{"formula": "silicon-I", "case": "Ti interstitial defect, charge +2, spin 1, about C3v symmetry, nucleus: Si with 4 Si at 2.35 to 2.42 Å and 1 Ti at 2.81 Å, 2.81 Å from the atom with the most spin, mean of 3 alike", "xc": "HSE", "remark": "the isotropic part lacks core polarization", "²⁹Si isotropic hyperfine coupling constant [MHz]": -3.79, "axial component b of the ²⁹Si hyperfine tensor (A∥ = a + 2b) [MHz]": -5.11}